Simulation summary

[r2SCAN meta-GGA] A15 Mo₃Ge (310): work function φ = 4.3 eV
[r2SCAN meta-GGA] FeNiSi4 in P4/mmm, (112) surface, no spin: work function φ = 4.8 eV
[r2SCAN meta-GGA] GdGa (010) in #63: work function φ = 2.8 eV
[GGA-PBEsol] NbInAl2 in I4/mmm, (110) surface: work function φ = 4.1 eV
[GGA-PBEsol] LaCo₂P₄ (211) in #139, without spin polarization: work function φ = 4.3 eV
[GGA-PBEsol] Ta₄CN₃ (101̄0) in #194: work function φ = 4.8 eV
[GGA-PBEsol] Ti₃Ta₂Ir₃O (101̄2) in #193: work function φ = 4.5 eV
[GGA-PBEsol] La3Ge2 in R-3, (11-26) surface: work function φ = 2.9 eV
[r2SCAN meta-GGA] YCo₄B₂C (131) in #65: work function φ = 4.3 eV
[r2SCAN meta-GGA] B2 HfRh (110): work function φ = 4.0 eV
[r2SCAN meta-GGA] LaCu3As2 in P-3m1, (01-13) surface: work function φ = 4.1 eV
[r2SCAN meta-GGA] LiThCu₄ (041) in #65: work function φ = 3.3 eV
[r2SCAN meta-GGA] FeGa (101̄1) in #191: work function φ = 4.1 eV
[r2SCAN+rVV10] aurous iodide (221) in #63: work function φ = 5.2 eV
[r2SCAN meta-GGA] NbMo₇ (211) in #123: work function φ = 3.8 eV
[r2SCAN meta-GGA] Sc₃Ni₇B₂ (151) in #65, without spin polarization: work function φ = 4.2 eV